{"formula": "Al3As2FeNi2", "sg": "Pc", "xc": "r²SCAN", "net moment [μB/atom]": 0.00}
{"formula": "GaHg5OP2", "sg": "P-1", "xc": "r2SCAN+rVV10", "energy of formation [eV/atom]": -0.41}
{"formula": "LaN4ScSr3", "sg": "P21/c", "xc": "r²SCAN", "volume [Å³/atom]": 19.4}
{"formula": "GeLaP2", "sg": "P1", "xc": "r2SCAN+rVV10", "calculated least direct gap [eV]": 0.82}
{"formula": "Co4Ni", "sg": "P63/mmc", "case": "(0001) surface", "xc": "r²SCAN", "work function [eV]": 4.90}
{"formula": "CaSiO2", "sg": "P21", "xc": "r²SCAN", "energy of formation [eV/atom]": -2.83}
{"formula": "monoclinic As2Se3", "sg": "P21/c", "case": "(010) surface", "xc": "r2SCAN+D4", "ionization energy [eV]": 5.53}
{"formula": "Ag3ScTe5Zr", "sg": "Cm", "xc": "r2SCAN+rVV10", "net moment [μB/atom]": 0.00}
{"formula": "O4Sb2V", "sg": "P42/mbc", "xc": "r²SCAN", "volume [Å³/atom]": 14.7}
{"formula": "Mn2Pt3S6", "sg": "R-3m", "xc": "r²SCAN", "energy of formation [eV/atom]": -0.62}
{"formula": "LiInI4", "sg": "P21/c", "xc": "an optimally tuned hybrid (PBE-based)", "tuned share of exact exchange at short range [%]": 45.4, "spread of the Wannier function that it's tuned on [Å²]": 2.32}
{"formula": "CaMnO4Se", "sg": "C2", "xc": "r2SCAN+U", "calculated band gap [eV]": 1.61}